* cubic GaAs(110)/cubic AlAs(110) heterostructure: r2SCAN+rVV10 with HSE06 band edges (remark: this method missed its lab check) conduction band offset ΔEc (positive if lower in AlAs) -0.03 eV [experiment: the interface of GaAs with AlAs: conduction band offset = 0.29 eV (AlAs's edge is the higher, 300 K)]
* Fd-3m Si(110) on F-43m BeTe(110): r2SCAN+rVV10 (remark: this method missed its lab check) conduction band offset ΔEc (positive if lower in BeTe) -1.08 eV